{"formula": "K₄AuCuAsP", "sg": "No. 8", "case": "at p = 2 GPa", "xc": "DFT-r2SCAN", "atomic volume [Å³/atom]": 25.8}